Computed values

When Mn2Fe3Co2 (Cm) (+3.6% shear deformation between [010] and [001]) is calculated with GGA-PBEsol, the net moment is 1.69 μB per atom.